{"formula": "gas-phase abstraction reaction of H atoms with MoO2Br2 to give MoO2Br and HBr", "xc": "ωB97M-V//ωB97X-D3(BJ)", "remark": "this method missed its lab check on transition metals' reaction enthalpies", "ΔH of reaction at 298 K [kJ mol⁻¹]": -28.1, "ΔG_r at 1 bar and 100 °C [kJ mol⁻¹]": -49.8, "ΔG_r at 1 bar and 200 °C [kJ mol⁻¹]": -55.3, "ΔG_r at 1 bar and 300 °C [kJ mol⁻¹]": -60.6, "ΔG_r at 1 bar and 400 °C [kJ mol⁻¹]": -65.6}
{"formula": "solid Ir(cod)(C5H5)", "case": "molecular crystal, space group P21/c, 4 formula units per primitive cell, hypothetical packing copied from the Co analogue", "xc": "r2SCAN+rVV10//rev-vdW-DF2", "remark": "the same calculation in rev-vdW-DF2 missed its lab check on differences between like compounds", "static-lattice sublimation energy [kJ mol⁻¹]": 111.0, "latent heat of sublimation at 298 K, estimated by subtracting 2RT from the static energy [kJ mol⁻¹]": 106.0}
{"formula": "beta-trisilicon tetranitride", "case": "O–O defect pair (O_N–O_N), lowest-energy structure taken separately for each charge", "xc": "HSE06", "remark": "the pair may not be bound; its two charges lie on unlike sites or axes; not checked against measurements", "ε(+2/0) − E_VBM at ΔV/V = -1.5% (hydrostatic) [eV]": 3.196, "ε(+2/0) − E_VBM at ΔV/V = +1.5% (hydrostatic) [eV]": 2.976, "ε(+2/0) − E_VBM at -2% biaxial (001) strain [eV]": 3.378, "ε(+2/0) − E_VBM at +2% biaxial (001) strain [eV]": 2.813, "CTL (+2/0) from the valence band edge at -1% strain, [100] uniaxial loading, most favourable orientation [eV]": 3.116, "CTL (+2/0) from the valence band edge at +1% strain, [100] uniaxial loading, most favourable orientation [eV]": 3.033}
{"formula": "Al(hfac) adsorbed on Al-terminated θ-CuAl2(001)", "case": "hfac: hexafluoroacetylacetonate", "xc": "rev-vdW-DF2", "net charge of the adsorbed species by Bader analysis [e]": -1.69, "ΔWF on adsorption, 1.83 nm² per adsorbate [eV]": 0.24, "highest harmonic vibrational frequency of the adsorbate [cm-1]": 3106}
{"formula": "reaction TaF5(OH2)(g) + e⁻ → TaF5⁺(g) + H2O(g) + 2e⁻", "xc": "B2GP-PLYP-D3(BJ)//ωB97X-D3(BJ)", "remark": "not checked against measurements", "thermochemical threshold E_th(0 K) [eV]": 14.30}
{"formula": "the gas-phase reaction RhCl(CO)2 + SiH4 → RhH(CO)2 + SiH3Cl", "xc": "ωB97M(2)//PBE0-D3(BJ)", "remark": "not checked against measurements", "enthalpy change of the reaction at 298 K [kJ mol⁻¹]": 9.0}
{"formula": "ZnInGaO4 (IGZO)", "sg": "No. 160", "case": "Al substitutional on Zn (Al_Zn), ordered cell, defect charge +1, defect density 1e20 cm⁻³, scattering by free carriers not included", "xc": "PBEsol (partly with r2SCAN force constants) + T-matrix and Boltzmann transport", "remark": "the same calculation in r2SCAN missed its lab check on dopants that give free carriers; the defect's scattering is probably a little low; the real, disordered material conducts heat much less well", "lattice thermal conductivity perpendicular to the c axis at room temperature [W/mK]": 23.1, "lattice thermal conductivity along the c axis at room temperature [W/mK]": 17.5}
{"formula": "amorphous indium gallium zinc oxide with an atomic ratio of In:Ga:Zn = 1:3:2", "case": "Ga atom (with a share of the trapped electrons; neighbours O at 1.87, 1.98 and 1.99 Å; nearest metal Ga at 2.53 Å; 1.4 Å from the defect) at an O vacancy (charge 0; the missing O was bonded to 3 Ga; nearest metals Ga at 1.4 Å, Ga at 1.6 Å, Ga at 3.3 Å, Zn at 3.3 Å and Zn at 3.3 Å)", "xc": "r²SCAN", "remark": "such values missed their lab check; a learned potential made the glass", "C_Q (e²qQ/h) of ⁷¹Ga [MHz]": -25.5, "EFG tensor asymmetry": 0.46}
{"formula": "aqueous cleavage of the In-O bond of In(OH)2(H2O)-OGa(OH)2(H2O) (a cluster model of an oxide of In, Ga, Zn or Sn, such as IGZO or ITO) by H3PO4", "case": "1 M etchant, 3 more waters treated explicitly, bond from the metal to the incoming group forms first", "xc": "ωB97M-V/C-PCM//B3LYP-D4", "remark": "this method missed its lab check; includes the metal's uptake of water; the metal may hold too few waters; forms with a further bridge, which can be much lower, were left out", "Gibbs free energy of the reactant complex relative to the separated reactants at 25 °C [kJ mol⁻¹]": -87.4, "relative Gibbs energy of TS1 (In-O formation, 25 °C, separated reactants taken as zero) [kJ mol⁻¹]": -41.1, "relative free energy ΔG of IM1 at 25 °C (bond still intact, new ligand other than water at the metal centre, separated reactants taken as zero) [kJ mol⁻¹]": -71.3, "ΔG(TS2, 2 H transfers) vs. separated reactants at 25 °C [kJ mol⁻¹]": -66.3, "Gibbs free energy of the second intermediate (bond intact, new non-water ligand on the metal) relative to the separated reactants at 25 °C [kJ mol⁻¹]": -90.7, "ΔG(separated reactants → In-O cleavage TS3) at 25 °C [kJ mol⁻¹]": -43.6}
{"formula": "methylated amorphous SiO2 (a model of SiOCH), with 2.8 Si-CH3 and 1.4 OH per nm²", "case": "Si3H8 adsorbed, 1.45 nm² cell", "xc": "transition-state theory on ωB97M-V//r2SCAN+rVV10", "remark": "not checked against measurements; one patch of a glass that a learned potential made; the slab may have a lower form", "log10 of the molecular desorption rate constant in s⁻¹ at 150 °C": 11.3, "log10 of the molecular desorption rate constant in s⁻¹ at 250 °C": 12.3, "log10 of the molecular desorption rate constant in s⁻¹ at 350 °C": 13.0}
{"formula": "Al2O3/Al0.25Ga0.75N(0001)", "case": "O atom (bonded to 3 Al at 1.76 to 1.86 Å; 2.5 Å from the defect's centre; 2.9 Å into the amorphous Al2O3 from the interface at the N face (000-1) of Al0.25Ga0.75N) at an O vacancy (charge +2; 1.1 Å into the amorphous Al2O3 from the interface at the N face (000-1) of Al0.25Ga0.75N) in a stack", "xc": "HSE06 ΔSCF", "remark": "atoms' shifts narrowly missed their lab check; one small model of the interface; the glass has partly ordered; includes a wider rearrangement of the stack", "O 1s core-level shift relative to the same atom in the defect-free structure [eV]": 0.94}
{"formula": "Al adatom on free-standing 1L 1H-WS2 with a V_W + 3V_S defect complex of adjacent sites, cut from the upper face", "case": "at the energy maximum along the penetration reaction coordinate", "xc": "r2SCAN+rVV10", "deformation energy of the sheet [eV]": 0.55}
{"formula": "3-hexyne adsorbed on Ru(0001), with a full layer of H in fcc hollows", "case": "intact molecule, surface coverage 0.99 nm^-2", "xc": "rev-vdW-DF2", "remark": "not checked against measurements; at best metastable, as a reacted form is lower in r2SCAN+rVV10; a bond of the surface opens", "adsorption energy (negative if bound) [eV]": -1.27}
{"formula": "Sb_3 cluster on monolayer WSe2", "case": "most stable configuration found, no reaction with the surface", "xc": "r2SCAN+rVV10", "remark": "this method missed its lab check", "E_b/n relative to isolated adatoms (positive = attractive) [eV]": 1.68, "single-atom removal energy, referenced to an isolated adatom on the surface [eV]": 2.38, "E_b = (E_slab + n E_atom − E_cluster/slab)/n [eV]": 1.93}
{"formula": "conversion of surface-bound cyclo[CCH(O)CH2CH2CCHCH2CH2] to cyclo[CCH(O)CH2CH2CCHCH2CH] by O adatoms, with OH* as co-product, on Rh(111)", "xc": "optB88-vdW//rev-vdW-DF2", "remark": "the same calculation in rev-vdW-DF2 missed its lab check; only an estimate, as no saddle converged", "activation barrier with respect to the separately adsorbed reactants [eV]": 1.14}
{"formula": "sinoite (disilicon dinitride oxide)", "case": "Ag in an interstitial position (Ag_i)", "xc": "HSE06", "nearest-neighbour distance d_NN of Ag (neighbour: O), charge +1 [Å]": 2.33, "nearest-neighbour distance d_NN of Ag (neighbour: O), charge -1 [Å]": 2.26}
{"formula": "the reaction TiCp2* → Ti(Cp)* + (Cp)* on Al-terminated Al3Ti(110)", "xc": "harmonic transition-state theory on optB88-vdW//rev-vdW-DF2", "remark": "the same calculation in rev-vdW-DF2 missed its lab check on barriers; a bond is so stretched that an adsorbate may be little more than its pieces", "log10 of the forward rate constant in s⁻¹ at 200 °C": 11.6, "log10 of the forward rate constant in s⁻¹ at 300 °C": 11.8, "log10 of the forward rate constant in s⁻¹ at 400 °C": 11.9}
{"formula": "GaAs (gallium monoarsenide)", "sg": "No. 216", "case": "Cr on Ga's site at the As core of the 30° Shockley partial, Burgers vector 1/6⟨112⟩, line along ⟨110⟩, glide plane (111), core structure: glide set, with its core atoms paired along the line, one defect per 16.0 Å of line", "xc": "HSE06 on r2SCAN geometries", "remark": "not checked against measurements; includes the potential of a charged line, which depends on the cell", "0/-1 charge-state transition energy at the dislocation core, referenced to the bulk valence band edge [eV]": 0.18}
{"formula": "gas-phase reaction SiH3(tBu) → SiH3 + tBu", "xc": "a collision-limit estimate on CCSD(T)//PBE0-D3(BJ)", "remark": "not checked against measurements", "log10 of the upper-bound first-order rate constant (s⁻¹) in the high-pressure limit at 200 °C": -16.8, "log10 of the upper-bound first-order rate constant (s⁻¹) in the high-pressure limit at 300 °C": -10.5, "log10 of the upper-bound first-order rate constant (s⁻¹) in the high-pressure limit at 400 °C": -6.1}
{"formula": "otherwise hydrogen-covered silicon (110) face", "case": "band of the bend of SiH bonded to Ge and two Si (2 modes per cell) at the reacting site after the step Si2H6(g) → Si2H5* + H* (at two bonded surface atoms (bare Ge and bare Ge)), simulation cell of 1.3 nm²", "xc": "rev-vdW-DF2", "remark": "not checked against measurements; the product may have lower forms", "integrated IR absorption intensity per cell, polarised along the surface normal [km/mol]": 2.0}
{"formula": "gaseous GeHBr2", "case": "name: dibromogermyl radical", "xc": "binary-encounter-Bethe (BEB) theory on Hartree-Fock orbitals with an ωB97M-V threshold", "remark": "not checked against measurements", "total electron ionization cross section at 10 eV [Å²]": 0.131, "total electron ionization cross section at 12 eV [Å²]": 0.546, "total electron ionization cross section at 15 eV [Å²]": 2.46, "total electron ionization cross section at 20 eV [Å²]": 5.53, "total electron ionization cross section at 30 eV [Å²]": 9.14, "total electron ionization cross section at 50 eV [Å²]": 11.4}
{"formula": "amorphous InGaO_x (In/Ga = 3/1)", "case": "O atom (bonded to 3 In; to 4 In without the defect; 3.52 Å from the defect) at interstitial H (charge +1; as a hydroxyl; nearest metals In at 2.7 Å, In at 2.8 Å, In at 2.8 Å, Ga at 3.0 Å and In at 3.2 Å)", "xc": "r²SCAN", "remark": "such values missed their lab check; a learned potential made the glass; includes a lasting rearrangement of the glass", "¹⁷O NMR quadrupolar coupling parameter C_Q [MHz]": 4.27, "EFG tensor asymmetry": 0.58}
{"formula": "gas-phase ion-pair formation e⁻ + ReO2Me → ReO2⁻ + CH3⁺ + e⁻", "xc": "PBE0-D3(BJ)//ωB97X-D3(BJ)", "remark": "not checked against measurements", "thermochemical threshold E_th(0 K) [eV]": 10.96}
{"formula": "NiAl (nickel monoaluminide)", "sg": "No. 221", "case": "Pd on Ni's site at the antiphase boundary on (112), one half-crystal displaced by 1/2[11-1] relative to the other", "xc": "r²SCAN", "Q_Bader(Pd), site nearest the fault plane [e]": -2.06, "distance between palladium and its closest atom, for Pd on the site nearest the fault plane [Å]": 2.537, "Q_Bader(Pd), far from the fault [e]": -2.34, "nearest-neighbor distance of Pd far from the fault [Å]": 2.537, "relaxation volume far from the fault [Å^3]": 5.3}